Calculated properties

compound; symmetry; system; method; Bader charge on Be [e]; local magnetic moment on Be [Bohr magnetons]; relaxation volume [Å^3]; nearest Be–Mo separation [Å]; nearest Be–C separation [Å]
MoC; P-6m2; Be on C's site; r²SCAN; 1.30; 0; 4.1; 2.25; 2.80